First-principles data

Pt-In compound PtIn2 (I4/mcm) / GGA-PBE / density 11.14 g/cm^3 / energy relative to competing phases 83 meV/atom / E_coh per atom 3.78 eV atom⁻¹ / total DOS at the Fermi energy 0.39 per eV per atom [observed: PtIn2 (damiaoite, Fm-3m): density = 10.94 g/cm³]
RbKSi2H6 (Pm) / GGA-PBE / density 1.73 g/cm^3 / energy relative to competing phases 3 meV/atom / E_coh per atom 2.57 eV atom⁻¹
HfNBr (P4/nmm) / r²SCAN+D4 / density 6.17 g/cm^3
TlBi2CuS4 (thallium bismuth copper sulfide) (R3m) / r²SCAN / density 6.87 g/cm^3 / E_coh per atom 3.20 eV atom⁻¹
NaCuO2 (sodium copper oxide) (C2/m) / r²SCAN / density 4.32 g/cm^3 / E_coh per atom 3.82 eV atom⁻¹
YOBr (P4/nmm) / r²SCAN+rVV10 / density 5.08 g/cm^3 / energy relative to competing phases -109 meV/atom / E_coh per atom 6.16 eV atom⁻¹
K3Lu2Cu3S6 (potassium lutetium copper sulfide) (C2/m) / r²SCAN / density 4.54 g/cm^3 / energy relative to competing phases 20 meV/atom / E_coh per atom 4.36 eV atom⁻¹
CaRuSi (Pnma) / r²SCAN / density 5.27 g/cm^3 / energy relative to competing phases 148 meV/atom / E_coh per atom 4.92 eV atom⁻¹ / total DOS at the Fermi energy 0.51 per eV per atom
La3C2N2 (I4/mmm) / r²SCAN+rVV10 / density 6.05 g/cm^3 / energy relative to competing phases 162 meV/atom / E_coh per atom 6.27 eV atom⁻¹ / total DOS at the Fermi energy 0.37 per eV per atom
3R-MoS2 / r²SCAN+D4 / density 4.89 g/cm^3 / energy relative to competing phases -256 meV/atom [observed: density = 5.0098 g/cm³ (3R, single crystal)]
KVO3·H2O (Pnma) / r²SCAN / density 2.59 g/cm^3 / energy relative to competing phases 13 meV/atom / E_coh per atom 4.66 eV atom⁻¹
LiMg6Zn2ScO10 (C2/m) / r²SCAN / density 4.26 g/cm^3
ScZnPO (R-3m) / r²SCAN / density 4.46 g/cm^3 / energy relative to competing phases 93 meV/atom / E_coh per atom 4.84 eV atom⁻¹
Pu-Al compound PuAl4 (Imma) / r²SCAN / density 6.22 g/cm^3 / energy relative to competing phases -8 meV/atom / E_coh per atom 3.84 eV atom⁻¹ / total DOS at the Fermi energy 0.67 per eV per atom [observed: density = 6.02 g/cm³ (UAl4 type, X-ray density, X-ray diffraction)]
Zr4Al3C6 (R3m) / GGA-PBE / density 5.32 g/cm^3 / energy relative to competing phases 23 meV/atom / E_coh per atom 6.90 eV atom⁻¹ / total DOS at the Fermi energy 0.09 per eV per atom
cotunnite HfO2 / r²SCAN / density 11.76 g/cm^3 / energy relative to competing phases 116 meV/atom / E_coh per atom 7.70 eV atom⁻¹ [observed: HfO2 (monoclinic, P21/c): cohesive energy = 7.81 eV per atom (atomization enthalpy at 298 K, thermochemical cycle); HfO2 (phase not stated): density = 10 g/cm³]